DFT results

r2SCAN + spin-orbit coupling predicts that Sr2TaO3N (space group Cmcm) has an undoped electrical conductivity over relaxation time along the a axis at 900 K of 2.2e-07 ×10¹⁸ per Ω m s, an undoped conductivity σ along lattice vector b divided by scattering time τ at 900 K of 0.0027 ×10¹⁸ per Ω m s and a ratio of c-axis electrical conductivity to relaxation time at 900 K without doping of 0.0053 ×10¹⁸ per Ω m s. r2SCAN+U+rVV10 gives C4H6CoO6 (space group P21/c) a mean Co on-site force constant of 210 N/m, a mean H on-site force constant of 230 N/m, a mean C on-site force constant of 842 N/m and a mean O on-site force constant of 451 N/m. r2SCAN + spin-orbit coupling predicts that p-type transport in barium oxychloride (space group P63mc) (remark: The holes are so heavy that they may hop rather than move in bands, which the calculation assumes) has a maximum power factor per unit relaxation time (PF/τ) at room temperature of 4.8 ×10¹⁰ W/(m K² s), a maximum power factor per unit relaxation time (PF/τ) at 600 K of 3.6 ×10¹⁰ W/(m K² s) and a maximum power factor per unit relaxation time (PF/τ) at 900 K of 2.7 ×10¹⁰ W/(m K² s). HSE06 + spin-orbit coupling gives CB electrons in Zr3Ni3Sb4 (space group I-43d) a 300 K Seebeck coefficient when doped to 1e+18 carriers per cubic centimeter of -424 uV/K, a 300 K Seebeck coefficient when doped to 1e+19 carriers per cubic centimeter of -231 uV/K, a 300 K Seebeck coefficient when doped to 1e+20 carriers per cubic centimeter of -79 uV/K and a 300 K Seebeck coefficient when doped to 1e+21 carriers per cubic centimeter of -20 uV/K.